Calculated properties

Q: What does HSE06+D3 give for a sheet of hafnium zirconium titanium selenide Hf₂ZrTiSe₈ (space group P2) (1-layer)?
A: The calculated bandgap energy is 0.88 eV.